TiNbAl2 in P4/mmm, 2 + 2 superlattice by r2SCAN → near-Fermi-level density of states (DOS, window half-width ≈ 0.4 eV) 0.637 states/eV per atom, Young's modulus E in the Hill approximation 183.2 GPa, C11 273.2 GPa, C12 42.23 GPa, C13 98.96 GPa, C33 199.8 GPa
W2IrPt in Pmm2, 1 + 1 superlattice by LDA → near-Fermi-level density of states (DOS, window half-width ≈ 0.4 eV) 0.552 states/eV per atom
hexagonal GaInS₂Sc₄ in P-6m2, superlattice, 1/1 stacking by v2-sregTM → near-Fermi-level density of states (DOS, window half-width ≈ 0.4 eV) 0.550 states/eV per atom
rhombohedral SnTe₂Zn in R-3m, superlattice, 1/1 stacking by PBEsol → near-Fermi-level density of states (DOS, window half-width ≈ 0.4 eV) 0.306 states/eV per atom
hcp silver by HSE06 → near-Fermi-level density of states (DOS, window half-width ≈ 0.4 eV) 0.241 states/eV per atom, G_VRH 27.44 GPa, Young's modulus E in the Hill approximation 74.59 GPa, C11 133.0 GPa, C12 79.60 GPa, C13 56.32 GPa [experimental value: Ag (Fm-3m): Young's modulus = 82.7 GPa (293 K, isotropic aggregate); Ag (fcc, Fm-3m): shear modulus = 28 GPa]
trigonal CMoV in P3m1, superlattice, 1/1 stacking by rev-vdW-DF2 → near-Fermi-level density of states (DOS, window half-width ≈ 0.4 eV) 0.508 states/eV per atom
tetragonal Fe₂SiZn in P4/mmm by PBEsol → near-Fermi-level density of states (DOS, window half-width ≈ 0.4 eV) 0.961 states/eV per atom, spin polarization near the Fermi level -49.65 %, highest spin moment of any atom 0.711 μ_B
tetragonal CaS₂Y in P4/mmm by r2SCAN → near-Fermi-level density of states (DOS, window half-width ≈ 0.4 eV) 0.278 states/eV per atom
Pd3S in Cmcm by r2SCAN → near-Fermi-level density of states (DOS, window half-width ≈ 0.4 eV) 0.497 states/eV per atom
orthorhombic B₂TiV in Pmc2₁, superlattice, 2/2 stacking by PBEsol → near-Fermi-level density of states (DOS, window half-width ≈ 0.4 eV) 0.425 states/eV per atom
MnAl2Ga in P63/mmc by r2SCAN → near-Fermi-level density of states (DOS, window half-width ≈ 0.4 eV) 0.498 states/eV per atom, spin polarization near the Fermi level -65.79 %, highest spin moment of any atom 2.118 μ_B
orthorhombic CCuInTbY in Pmm2, superlattice, 2/2 stacking by HSE06 → near-Fermi-level density of states (DOS, window half-width ≈ 0.4 eV) 0.509 states/eV per atom, spin polarization near the Fermi level 3.13 %, highest spin moment of any atom 6.031 μ_B